Computed values

the gas-phase reaction Si(NMe2)3(acac) → Si(NMe2)2(acac) + NMe2, acac: acetylacetonato by PBE0-D3(BJ) (remark: not checked against measurements) -> bond dissociation enthalpy at 298 K 184.9 kJ/mol, entropy of reaction, ΔS$_{rxn}$ (T = 298 K, P = 1 bar) 176 J/(mol K)
gas-phase reaction BH(NMe2)2 → BH(NMe2) + NMe2 by CCSD(T)//PBE0-D3(BJ) (remark: not checked against measurements) -> bond dissociation enthalpy at 298 K 468.7 kJ/mol
gas-phase reaction Zr(OMe)4(SMe2) → Zr(OMe)4 + Me2S by PBE0-D3(BJ) (remark: not checked against measurements) -> bond dissociation enthalpy at 298 K 39.1 kJ/mol, entropy of reaction, ΔS$_{rxn}$ (T = 298 K, P = 1 bar) 154 J/(mol K)
the gas-phase reaction Te(NEtMe)2 → Te(NEtMe) + NEtMe by ωB97M-V//PBE0-D3(BJ) (remark: not checked against measurements) -> bond dissociation enthalpy at 298 K 169.9 kJ/mol, Gibbs free energy of reaction at 298 K and 1 bar 107 kJ/mol, Gibbs free energy of reaction at 500 K and 1 bar 63 kJ/mol, Gibbs free energy of reaction at 700 K and 1 bar 21 kJ/mol